DFT results

r2SCAN ΔSCF on r2SCAN+rVV10 geometries predicts that an O atom (in C4H10AlO4; bonded to C and O) of the adsorbed product of the step O-AlMe(OiPr)* + O3 → O-AlMe(OCMe2-OOOH)* (earlier: AlMe2(OiPr) monomer binds at O-H and loses Me as CH4) on α-cristobalite SiO2(101) with 4.9 Q³ silanols/nm² (surface coverage 0.61 nm⁻²) (remark: its lab check passed, but had no case like this; the product may have lower forms) has a core-level O 1s binding energy (from the vacuum level of the adsorbate-free surface, calibrated to one measured line) of 538.69 eV, a core-level O 1s binding-energy shift (relative to the substrate's own line) of 0.72 eV, an initial-state part of the O 1s shift (relative to the substrate's own line) of 1.25 eV and a final-state (screening) part of the O 1s shift (relative to the substrate's own line) of -0.53 eV.